Calculated properties

| compound | space group | case | method | mean strain normal to the load axis [%] |
|---|---|---|---|---|
| Pb5S2Se2Te | R3m | +2% axial strain in the [0001] direction | hybrid DFT (HSE06) | -0.534 |
| BeZnGe2As4 | I-4 | +1% axial strain in the [110] direction | hybrid DFT (HSE06) | -0.204 |
| MgAg2SnSe4 | P-42m | -1.5% axial strain in the [001] direction | DFT (r2SCAN) | 0.623 |
| ScGaN2 | P3m1 | -4.5% axial strain in the [1-100] direction | DFT (r2SCAN) | 1.536 |
| InBSb2 | P-4m2 | -1.6% axial strain in the [001] direction | DFT-PBEsol | 0.576 |
| InAlS3 | R3c | -4.5% axial strain in the [0001] direction | DFT (r2SCAN) | 1.066 |
| 2H-SnS2 | P-3m1 | -0.8% axial strain in the [11-20] direction | r2SCAN+D3(BJ) | 0.222 |
| Ba4N2HI | R-3m | +1.5% axial strain in the [0001] direction | DFT (r2SCAN) | -0.326 |
| Ba3Lu4O9 | R3 | +1.5% uniaxial strain along [1-100] | DFT (r2SCAN) | -0.404 |
| In2Ga2PSb3 | P3m1 | +0.8% uniaxial strain along [0001] | DFT (r2SCAN) | -0.167 |
| HfSnS4 | P3m1 | +1.5% axial strain in the [1-100] direction | HSE06+D3 | -0.288 |
| 1T-TaSe2 | - | +1% axial strain in the [1-100] direction | r2SCAN+D3(BJ) | -0.198 |